r2SCAN+rVV10 gives a 2D form of WO$_{2}$Cl$_{2}$ in Cc (2L) an average electron effective mass of 0.52 m_e.
DFT (r2SCAN) gives Mg$_{5}$Au$_{6}$Ga in C2/m a unit cell dimension a of 7.926 Å, a length of lattice vector b of 13.91 Å and a c-axis length of 4.628 Å.
PBEsol+U predicts that a Bi dopant on a Sn site (Bi$_\text{Sn}$) in Sr$_{2}$SnO$_{4}$ in P4$_{2}$/ncm (on 1 of 4 sublattice sites) (remark: doubtful) has a net spin magnetic moment per cell of 0.295 Bohr magnetons and a highest spin moment of any atom of 0.051 Bohr magnetons.
PBEsol+SOC gives an Ag dopant on a Fe site (Ag$_\text{Fe}$) in Fe$_{2}$P$_{2}$O$_{7}$ in C2/m (on 1 of 6 sublattice sites) a net spin magnetic moment per cell of 20.99 Bohr magnetons, a highest spin moment of any atom of 3.743 Bohr magnetons and a max. abs. orbital moment on a single atom of 0.129 Bohr magnetons.
r2SCAN+D3(BJ) predicts that neutral Vac_Se (site 2 of 4) in S2Se2VW in P3m1, no. 156 (supercell of 36 atoms) has a DOS near E$_{F}$ (about ±0.4 eV) of 0.194 states/eV per atom, a spin polarization near the Fermi level of -32.64 %, a net spin magnetic moment per cell of 5.89 Bohr magnetons and a highest spin moment of any atom of 1.004 Bohr magnetons.
SG4 gives Mg$_{2}$YAg in Cmcm a DOS near E$_{F}$ (about ±0.4 eV) of 0.633 states/eV per atom.
DFT (PBEsol) gives a Ni dopant on a Zn site (Ni$_\text{Zn}$) in Mg$_{3}$Sc$_{2}$Au$_{2}$Zn in P-4m2 (on 1 of 4 sublattice sites) an energy of substitution of 0.22 eV.
DFT (r2SCAN) predicts that an In dopant on a Sc site (In$_\text{Sc}$) in LaSc$_{2}$O$_{4}$ in I4$_{1}$/amd (on 1 of 8 sublattice sites) has a DOS near E$_{F}$ (about ±0.4 eV) of 0.073 states/eV per atom.
PET-OMAD-S (machine-learned potential) gives a Ga dopant on a Ge site (Ga$_\text{Ge}$) in Hf$_{2}$GeSb in P6$_{3}$/mmc (on 1 of 8 sublattice sites) an energy of substitution of 0.92 eV.
hybrid DFT (HSE06) gives a neutral vacancy on the Nb sublattice (V$_\text{Nb}$) (site 2 of 2) in Ti$_{5}$Nb$_{3}$C$_{4}$ in Cm (simulation box of 24 atoms) a DOS near E$_{F}$ (about ±0.4 eV) of 0.393 states/eV per atom.
SCAN+rVV10 gives Y$_{8}$PtP$_{3}$Te$_{4}$ in R-3m (remark: doubtful: it includes the strain energy of another functional's geometry) a ΔE$_{f}$ of -1.68 eV atom⁻¹.
hybrid DFT (HSE06) predicts that Sc$_{2}$Cu$_{4}$Al$_{5}$Ga in Cmmm has a DOS near E$_{F}$ (about ±0.4 eV) of 0.241 states/eV per atom, a highest zone-center phonon frequency of the computed cell of 511.2 cm-1 and a ΔE$_{mix}$ vs. P6/mmm ScCu$_{2}$Al$_{3}$ and P6/mmm ScCu$_{2}$Ga$_{3}$ of -6.177 meV/atom.